Simulation summary

Crystal, Functional, Remark, "200 °C forward rate constant, log10(k/s⁻¹)", "300 °C forward rate constant, log10(k/s⁻¹)", "400 °C forward rate constant, log10(k/s⁻¹)", "log10 of the site-normalized backward rate constant in s⁻¹ at unit coverages, 300 °C"
Ru(C₂H₅)* → Ru* + C₂H₅* on the Ru(0001) surface, harmonic transition-state theory on r2SCAN+rVV10//rev-vdW-DF2, the same calculation in rev-vdW-DF2 missed its lab check on barriers, 7.0, 7.9, 8.5, 9.0